Computed values

LDA+U run on BaSrSbVO6 (Pm) (remark: doubtful: it includes the strain energy of another functional's geometry) finished: energy relative to the composition-weighted average of Ba2SbVO6 and Sr2SbVO6 in their Pm forms = 17.51 meV per atom